DFT results

Ca$_4$Se$_3$Cl$_2$ (C2/m) by r2SCAN+rVV10 => energy offset between the first and second valence bands 0.00 eV
V$_3$ScBa$_2$O$_{11}$ (P2$_1$/c) by r2SCAN => energy offset between the first and second valence bands 0.00 eV